- one Pb atom on free-standing monolayer h-BN with a 21.8° tilt boundary of pentagons and heptagons, with N-N bonds, where it lands from above: r2SCAN+rVV10 (remark: this method missed its lab check) height relative to the layer mid-plane (negative below) 2.22 Å
- amorphous Ga-Zn oxide (Ga:Zn = 1:2), Zn atom (neighbours O at 1.90, 1.95 and 2.02 Å; H at 1.66 Å; nearest metal Zn at 2.81 Å; 1.66 Å from the defect) at an O vacancy holding one H (charge +1; as H on metal; the missing O was bonded to 4 Zn; nearest metals Zn at 1.7 Å, Zn at 2.0 Å, Zn at 2.2 Å, Zn at 2.7 Å and Zn at 3.2 Å): DFT (r2SCAN) (remark: such values missed their lab check; a learned potential made the glass) QCC C_Q for Zn-67 19.0 MHz, quadrupolar asymmetry parameter ηQ 0.58
- HfO2 in the antipolar Pbca structure, dual-substituted on the cation sublattice with 6.25% Al and 6.25% Ta, in-plane lattice fixed to the polar phase's (001) plane at 0% biaxial strain, most stable orientation of this phase, one Hf28Al2Ta2O64 special quasirandom structure: r2SCAN+rVV10 cell volume normalized per cation site 32.59 Å³, mean in-plane stress (tensile positive) 3.2 GPa
- beta-SiC, Zn substituting for Si (Zn_Si), 3C, q = 0, S = 1, ~C_3v: r2SCAN on HSE06 geometries (remark: such values missed their lab check; not corrected for spin contamination) DSS 1851 MHz, magnitude of the transverse zero-field splitting from dipolar spin-spin coupling alone 0.00 MHz
- single iridium adatom at a close-packed step of Ni(100): RPBE (remark: the same calculation in r2SCAN+rVV10 missed its lab check on barriers; the adatom is metastable, as it's lower once it enters or rearranges the surface) Ed on the upper terrace (hop mechanism) 1.132 eV, Ed for hopping along the lower side of the step edge 0.538 eV, step-edge crossing barrier for a downward hop, referenced to the adatom at the upper edge 1.492 eV, ESB for a descending hop (descent transition state relative to terrace transition state) 0.383 eV, downhill exchange barrier at the step, from the upper edge 0.709 eV, Ehrlich-Schwoebel (ES) barrier, exchange mechanism, as descent saddle minus terrace saddle -0.399 eV
- polar orthorhombic (Pca21) HfO2 with N on 3.12% of the anion sites and H on 3.12% of the anion sites, stress-free Hf32O60N2H2 cell, monodomain, 1 = long axis, 3 = polarization direction with fluorite as the nonpolar reference: DFT (PBEsol) (remark: not checked against measurements) piezoelectric coefficient e33 -1.04 C m⁻², piezoelectric coefficient e31 -1.38 C m⁻², piezoelectric coefficient e32 -1.29 C m⁻², piezoelectric coefficient e15 -0.22 C m⁻², piezoelectric coefficient e24 0.60 C m⁻²
- splitting of adsorbed RhO(hexafluoroacetylacetonate) into Rh(hexafluoroacetylacetonate)* and O* on Rh(100), hfac: hexafluoroacetylacetonate: rev-vdW-DF2 (remark: this method missed its lab check) barrier height from the adsorbed reactant to the transition state 0.52 eV
- B3 AlAs, O substituting for As adjacent to the Al vacancy (O_As–V_Al), lowest-energy configuration for each charge state: DFT (r2SCAN) (remark: not checked against measurements) (-2/-1) level relative to the valence band maximum 0.88 eV, pressure derivative of the (-1/-2) level position above the valence-band maximum -5 meV/GPa, shift per unit pressure of the (-1/-2) trap depth measured from the conduction band edge, EC − ET -14 meV/GPa
- aqueous cleavage of the Si-O bond of Si(OH)2-O in the ring Si(OH)2O(SiH2O)4 (a cluster model of SiO2) by HF with HCl, 3 additional explicit water molecules, 1 M preassociated etchant, associative pathway: PBE0-D3(BJ)/SMD//B3LYP-D4 (remark: this method missed its lab check; in ωB97M-V/SMD it lies below a neighboring minimum, so is no barrier from that side) ΔG of TS2 vs. separated reactants (H transfer, 25 °C) 41.6 kJ mol⁻¹
- Mg_Ga near the Si3N4/Al0.25Ga0.75N polar-face interfaces, in the Al0.25Ga0.75N layer, 3.1 Å from its metal-polar (0001) boundary with Si3N4 (interface 1): TASK (remark: one site in one model; shallow levels aren't counted) thermodynamically stable charge state for all Fermi levels in the Al0.25Ga0.75N gap -1 e
- amorphous Ga-Zn-O with Ga:Zn = 1:5, O atom (neighbours Ga at 1.84 Å (which has 4 O), Zn at 1.93 Å (4 O), Zn at 2.03 Å (5 O), Zn at 2.04 Å (4 O); 3.05 Å from the defect) at interstitial H (charge -1; as H on metal; nearest metals Zn at 1.7 Å, Zn at 1.8 Å, Zn at 2.9 Å, Zn at 3.0 Å and Ga at 3.1 Å): HSE06 ΔSCF on r2SCAN geometries (remark: not checked against measurements; a learned potential made the glass; usually not the lowest form at this charge; without the cell's charged background, about 0.2 eV higher per unit of positive charge) O 1s XPS binding energy shift vs. the mean over O atoms in the defect-free film 0.15 eV
- Ru (space group P63/mmc, no. 194), H-O pair (interstitial H and interstitial O), 96-site cell, pair separation 2.44 Å, 2 common host neighbours, H with 6 and O with 4 Ru neighbours: DFT (r2SCAN) change in relaxation volume upon pair formation -0.1 Å³, largest shift in position of any host atom 0.39 Å, partial charge on hydrogen from Bader analysis -0.21 e, shortest H-Ru interatomic distance 1.89 Å, partial charge on oxygen from Bader analysis -0.96 e, shortest O-Ru interatomic distance 1.87 Å
- bare wurtzite ZnO(10-10), ordered monolayer of the carboxylic acid C12H22O2 (R-COOH → RCOO* + H*, R = undec-10-enyl, H* on a surface anion), 2.98 molecules per nm², 1 per cell: optB88-vdW on rev-vdW-DF2 geometries (remark: not checked against measurements) monolayer formation energy per molecule from the uncoated substrate and the vapor (negative values favorable) -3.57 eV
- amorphous In-Ga oxide (In:Ga = 1:5), O atom (bonded to 3 Ga; 3.53 Å from the defect) at an O vacancy (charge +2; the missing O was bonded to 3 Ga; nearest metals Ga at 1.8 Å, Ga at 2.3 Å, Ga at 2.4 Å, Ga at 2.5 Å and In at 3.5 Å): DFT (r2SCAN) (remark: such values missed their lab check; a learned potential made the glass) ¹⁷O quadrupole coupling C_Q (eQV_zz/h) 5.22 MHz, quadrupolar asymmetry parameter ηQ 0.30
- Ir thermal ALD (CpIr(CH2CHCHCH2)/purge/N2H4/purge) on Ir(211), doses: 10 Pa for 2 s then 100 Pa for 10 s, with 5 s purges: a mean-field microkinetic model on rev-vdW-DF2 (worse than guessing on published processes) (remark: this model missed its lab check; every site acts as a step edge in the model; the precursor already loosens a ligand as it lands; the model has no sink for the precursor's carbon, so any that stays limits growth; by-products leave only because the model's crowding weakens their binding; self-limited growth, with solid C favoured; not yet steady) net Ir atom uptake per ALD cycle at 200 °C 0.35 atoms/nm²
- diamond-cubic Ge, Ti interstitial (Ti_i), at the measured lattice, charge +2, spin 1, about C3v symmetry, nucleus: Ge with 4 Ge at 2.44 to 2.57 Å and 1 Ti at 2.58 Å, 2.58 Å from the atom with the most spin, mean of 3 alike: hybrid DFT (HSE06) Voronoi atomic spin population ρ 0.007 electrons, PAW-sphere s spin population of the atom -0.005 electrons, site-projected net spin of p character (PAW sphere) -0.018 electrons, Nd↑ − Nd↓ in the atom's PAW sphere 0.011 electrons